Formula, System, Functional, Remark, Result
reactant adduct in the vapor-phase ligand-exchange step GaF3 + SiH2Cl2 → GaClF2 + SiH2ClF, spin multiplicity 1, ωB97X-D3(BJ), -, Si-F distance (bond that the reaction forms) 2.64 Å; Si-F Mayer bond order (bond that the reaction forms) 0.10
gaseous BMe(PH3), name: methyl(phosphine)boron, ωB97X-D3(BJ), a ground state's spin is unsure, Hirshfeld charge on the B atom -0.11 e; Hirshfeld charge on the methyl ligand -0.10 e; Hirshfeld charge on the phosphine ligand 0.20 e; Hirshfeld spin population on the B atom 1.16; Hirshfeld spin population on the methyl ligand 0.19; Hirshfeld spin population on the phosphine ligand 0.65
otherwise H-terminated Si(001)-2×1, "band of the antisymmetric deformation of GeH3 bonded to Ge (4 modes per cell) at the reacting site after the step Ge2H6(g) → GeH3* + GeH3* (at the two atoms of one dimer (bare Ge and bare Ge)), 2.4 nm² supercell", PBEsol, not checked against measurements; the product may have lower forms, "infrared intensity (per cell, field normal to the surface) 4.5 km/mol"
amorphous SiO2 surface with an OH density of 4.1 nm⁻², "dichlorobis(cyclopentadienyl)hafnium adsorbed on a full inhibitor layer of bis(dimethylamino)dimethylsilane (bound by SiMe2(NMe2)2 + H* → SiC4H12N* + C2H7N; 2.1 per nm²), 1.45 nm² surface unit cell", ωB97M-V//r2SCAN+rVV10, not checked against measurements; one patch of a glass that a learned potential made; the slab has a lower form, molecular adsorption energy (negative if bound) -0.99 eV
Gd-substituted wurtzite AlN (33.3% cation-site substitution), "(0001) film with εxx = εyy = 0% in the film plane, one Al32Gd16N48 SQS supercell, all dipoles reversed together via the layered hexagonal structure", r2SCAN, the same calculation in r2SCAN+rVV10 missed its lab check; real films switch at far lower fields, intrinsic coercive field from the path's steepest slope (forward) 33.7 MV/cm; intrinsic coercive field from the path's steepest slope (backward) 34.2 MV/cm
the gas-phase reaction Al(CH3)3 + SiF(OH)(OSiH3)2 → Al(OSiF(OSiH3)2)(CH3)2 + CH4, second reactant: a molecular model of a silanol beside a fluoride; surface modeled: silica, transition-state theory with Eckart tunneling on PBE0-D3(BJ)//ωB97X-D3(BJ), "not checked against measurements; overstated, as the saddle lies below the reactants", "log10 of the rate constant in cm³ molecule⁻¹ s⁻¹ (100 °C, high-pressure limit) -11.9; log10 of the rate constant in cm³ molecule⁻¹ s⁻¹ (200 °C, high-pressure limit) -12.8; log10 of the rate constant in cm³ molecule⁻¹ s⁻¹ (300 °C, high-pressure limit) -13.4; log10 of the rate constant in cm³ molecule⁻¹ s⁻¹ (400 °C, high-pressure limit) -13.7"
"loss of the cyclo-CCHCHCHCH ligand from Mo(cyclo-CCHCHCHCH)(CO)2(NO)* to the Mo(111) surface, leaving Mo(CO)2(NO)*", -, RPBE//rev-vdW-DF2, "the barrier may be far too high, as the path may not begin at the reactant's lowest pose; no saddle was found on the path", energy of the proposed path's top above the adsorbed reactant 0.39 eV
transition state for diffusion of C into the Si-terminated C54-TiSi2(111) surface, "axes a < b < c, 1.5 C atoms/nm², between its most stable site on the surface and that up to 2.15 Å deep", rev-vdW-DF2, the clean surface is partly reconstructed, largest displacement of a host atom 0.92 Å; strain energy of the host lattice 1.77 eV
ZrCl4 adsorbed on bare amorphous InGaZnO4, "coverage 0.86 per nm², intact", r2SCAN+rVV10, "one small patch, and a learned potential made the glass", net Bader charge on the adsorbate 0.01 e; vacuum level shift on adsorption 0.37 eV
gas-phase reaction Ta(SiH3)F4 → TaF4 + SiH3, -, a collision-limit estimate on CCSD(T)//PBE0-D3(BJ), not checked against measurements, log10 of an upper bound on the high-pressure rate constant in s⁻¹ (200 °C) -6.5; log10 of an upper bound on the high-pressure rate constant in s⁻¹ (300 °C) -2.2; log10 of an upper bound on the high-pressure rate constant in s⁻¹ (400 °C) 0.9
β-Si3N4(0001) with mixed NH2 (6.0 per nm²) and NH (6.0 per nm²) termination, "reaction N-SiH2(NHtBu)* + NH3 → N-SiH2(NH2)* + tBuNH2 (co-reactant's ligand exchange; following N-H* + SiH2(NHtBu)2 → N-SiH2(NHtBu)* + tBuNH2; the grafted Si is bonded to one NH of the surface), surface cell area 1.50 nm²", HSE06-D3(BJ)//r2SCAN+rVV10, r2SCAN+rVV10 missed its lab check on barriers, "activation barrier (from the adsorbed state) 1.46 eV; transition-state energy (relative to the separated reactants) 1.07 eV; reverse barrier (from the adsorbed products) 1.54 eV; overall barrier (largest rise from any state to a later one, desorption included) 1.46 eV"
hydroxylated monoclinic HfO2(-111) slab carrying 2.3 bridging and 2.3 terminal OH groups per square nanometer, "band of the Hf-Cl stretch of Cl bonded to two Hf (one mode per cell) at the reacting site after the step O-H* + O-HfCl3* → (O)2HfCl2* + HCl (earlier: HfCl4 binds at O-H and loses Cl as HCl), 1.3 nm² supercell", PBEsol, the product may have lower forms, mean length of the stretching bonds 2.375 Å
AlH(CH3)2 + TiCl4 → AlH(CH3)2Cl + TiCl3 reaction with all species adsorbed on Al-terminated Al3Ti(110), -, rev-vdW-DF2, the program warned about an electronic state, Ti-Cl distance in the transition state (breaking bond) 3.65 Å; Al-Cl distance in the transition state (forming bond) 2.98 Å; magnitude of the transition state's imaginary frequency (rigid slab) 55 cm-1; net Bader charge on the adsorbate in the transition state -2.23 e; zero-point correction to the forward barrier -0.03 eV
reaction Ru(tmm)(CO)3(g) + 5/2 HCHO(g) → Ru(s) + 2 C2H4(g) + 11/2 CO(g) + 3/2 H2(g), tmm: trimethylenemethane, CCSD(T) with measured sublimation enthalpies, -, reaction enthalpy at 298 K 1.64 eV
AlOF (amorphous), "reaction Al* + 3 F* + 3 SiH4(g) → Al vacancy + AlH3(g) + 3 SiH3F(g) at a top Al atom (originally bonded to 4 F and 2 O), restructured surface, 1.39 nm² supercell", RPBE//r2SCAN+rVV10, r2SCAN+rVV10 missed its lab check on which materials etch; one site of one small amorphous model, overall reaction energy per atom removed 4.92 eV
electron-attachment-induced cleavage of vapor-phase GeH2FCl into neutral GeHFCl and the atomic hydrogen anion, -, PBE0-D3(BJ)//ωB97X-D3(BJ), not checked against measurements, thermochemical threshold energy at 0 K 2.74 eV